According to r2SCAN+rVV10, the point defect Fe(Pt) in orthorhombic PtSi (1 in 16) has a density of states within about 0.4 eV of the Fermi level of 0.239 states/eV per atom.
At the PBEsol level, ZrTi3W2Si4 [Amm2] shows a longitudinal speed of sound in a polycrystal of 6.694 km/s, a transverse speed of sound in a polycrystal of 3.954 km/s and an elastic Debye temperature of 528.4 K.
According to PBEsol, the neutral point defect Ge(Bi) (5-fold site) in Ba₂GeBi₅ [No. 107] (32-atom cell, from the pure elements) has a defect formation energy of 0.49 eV.
According to PBEsol, the point defect Y(Ba) in AlInPd₂Ba [No. 67] (1 in 6) has a density of states within about 0.4 eV of the Fermi level of 0.538 states/eV per atom.